Simulation summary

| Crystal | Space group | Method | Remark | Excess enthalpy over a mechanical mixture of P4/mmm Rb5AgO2S and P4/mmm Tl5AgO2S [meV atom⁻¹] |
|---|---|---|---|---|
| AgO2Rb3STl2 | P-4m2, no. 115 | PBEsol | doubtful: the cell and its end members may not have kept one structure | -4.044 |
| AgO2Rb2STl3 | Pmm2, no. 25 | HSE06 | doubtful: it includes the strain energy of another functional's geometry | -6.196 |